{"compound": "bare monoclinic ZrO2(-111)", "system": "ordered monolayer of the phosphonic acid C11H25O3P (R-PO(OH)2 → RPO3H* + H*, R = undecyl, H* on a surface anion), 4.51 molecules per nm², 2 per cell", "method": "r2SCAN+rVV10 on rev-vdW-DF2 geometries", "remark": "this kind of calculation missed its lab check; such changes were mostly too negative; a proton has passed between the heads, so the equation gives their average form", "coating-induced vacuum level shift without band bending [eV]": -0.76}
{"compound": "pristine Cu(111)", "system": "ordered monolayer of the phosphonic acid C6H6F9O3P (R-PO(OH)2 → RPO3H* + ½ H2, R = 1H,1H,2H,2H-perfluorohexyl), Γ = 2.6 molecules nm⁻², 1/cell", "method": "optB88-vdW on rev-vdW-DF2 geometries", "remark": "this kind of calculation missed its lab check; such changes were mostly too negative; noisy by about 0.05 eV", "work function shift ΔΦ on coating [eV]": -0.68}
{"compound": "OH-covered (0001) face of α-Al2O3 bearing 15.3 bridging OH groups per square nanometre", "system": "ordered monolayer of the silanetriol C6H8O3Si (O-H* + R-Si(OH)3 → O-Si(OH)2R* + H2O, R = phenyl), Γ = 5.11 molecules nm⁻², 2/cell", "method": "rev-vdW-DF2", "remark": "this kind of calculation missed its lab check; such changes were mostly too negative; the silanes aren't cross-linked", "coating-induced vacuum level shift without band bending [eV]": 1.14}
{"compound": "anatase-type TiO2 with a clean exposed (101) plane", "system": "ordered monolayer of the phosphonic acid C2H7O3P (R-PO(OH)2 → RPO3H* + H*, R = ethyl, H* on a surface anion), Γ = 3.45 molecules nm⁻², 2/cell", "method": "rev-vdW-DF2", "remark": "this kind of calculation missed its lab check; such changes were mostly too negative", "coating-induced vacuum level shift without band bending [eV]": -1.52}
{"compound": "pristine Cu2O(111)", "system": "ordered monolayer of the carboxylic acid C12H24O2 (R-COOH → RCOO* + H*, R = undecyl, H* on a surface anion), Γ = 4.84 molecules nm⁻², 3/cell", "method": "BEEF-vdW on rev-vdW-DF2 geometries", "remark": "this kind of calculation missed its lab check; such changes were mostly too negative; a non-stoichiometric surface may be more stable; not every molecule is bonded to the surface; protons moved, so the layer isn't quite the equation's product; includes a rearrangement of the surface", "coating-induced vacuum level shift without band bending [eV]": -1.33}
{"compound": "bare monoclinic HfO2(-111)", "system": "ordered monolayer of the thiol C11H22S (R-SH → RS* + H*, R = undec-10-enyl, H* on a surface anion), 2.29 molecules per nm², 1 per cell", "method": "r2SCAN+rVV10 on rev-vdW-DF2 geometries", "remark": "this kind of calculation missed its lab check; such changes were mostly too negative", "coating-induced vacuum level shift without band bending [eV]": -0.71}
{"compound": "pristine Ru(0001)", "system": "ordered monolayer of the thiol C10H5F17S (R-SH → RS* + ½ H2, R = 1H,1H,2H,2H-perfluorodecyl), Γ = 3.17 molecules nm⁻², 2/cell", "method": "optB88-vdW on rev-vdW-DF2 geometries", "remark": "this kind of calculation missed its lab check; such changes were mostly too negative; noisy by about 0.05 eV", "work function shift ΔΦ on coating [eV]": -0.34}
{"compound": "pristine TiN(100)", "system": "ordered monolayer of the phosphonic acid C8H19O3P (R-PO(OH)2 → RPO3H* + ½ H2, R = octyl), Γ = 3.74 molecules nm⁻², 1/cell", "method": "rev-vdW-DF2", "remark": "this kind of calculation missed its lab check; such changes were mostly too negative", "work function shift ΔΦ on coating [eV]": 0.39}
{"compound": "pristine W(110)", "system": "ordered monolayer of the amine C8H19N (R-NH2 → RNH2*, R = octyl), Γ = 4.04 molecules nm⁻², 2/cell", "method": "BEEF-vdW on rev-vdW-DF2 geometries", "remark": "this kind of calculation missed its lab check; such changes were mostly too negative", "work function shift ΔΦ on coating [eV]": -2.71}
{"compound": "pristine Mo(110)", "system": "ordered monolayer of the alkyne C20H38 (R-C≡CH → RCC* + ½ H2, R = octadecyl), Γ = 4.09 molecules nm⁻², 2/cell", "method": "optB88-vdW on rev-vdW-DF2 geometries", "remark": "this kind of calculation missed its lab check; such changes were mostly too negative; noisy by about 0.05 eV", "work function shift ΔΦ on coating [eV]": -0.86}
{"compound": "pristine Au(111)", "system": "ordered monolayer of the phosphonic acid C8H19O3P (R-PO(OH)2 → RPO3H* + ½ H2, R = octyl), Γ = 3.43 molecules nm⁻², 1/cell", "method": "BEEF-vdW on rev-vdW-DF2 geometries", "remark": "this kind of calculation missed its lab check; such changes were mostly too negative; without the herringbone reconstruction", "work function shift ΔΦ on coating [eV]": -0.60}
{"compound": "bare GaN(10-10)", "system": "ordered monolayer of the thiol C8H18S (R-SH → RS* + H*, R = octyl, H* on a surface anion), 2.43 molecules per nm², 2 per cell", "method": "optB88-vdW on rev-vdW-DF2 geometries", "remark": "this kind of calculation missed its lab check; such changes were mostly too negative", "coating-induced vacuum level shift without band bending [eV]": -0.72}
{"compound": "α-cristobalite SiO2(101) with 4.9 single silanols per nm²", "system": "ordered monolayer of the silanetriol C6H8O3Si (O-H* + R-Si(OH)3 → O-Si(OH)2R* + H2O, R = phenyl), 4.9 molecules per nm², 2 per cell", "method": "optB88-vdW on rev-vdW-DF2 geometries", "remark": "this kind of calculation missed its lab check; such changes were mostly too negative; the silanes aren't cross-linked; includes a rearrangement of the surface", "coating-induced vacuum level shift without band bending [eV]": -0.57}
{"compound": "pristine Ag(111)", "system": "ordered monolayer of the thiol C10H5F17S (R-SH → RS* + ½ H2, R = 1H,1H,2H,2H-perfluorodecyl), Γ = 2.32 molecules nm⁻², 1/cell", "method": "BEEF-vdW on rev-vdW-DF2 geometries", "remark": "this kind of calculation missed its lab check; without the metal adatoms that real thiolates bind; such changes were mostly too negative", "work function shift ΔΦ on coating [eV]": 0.43}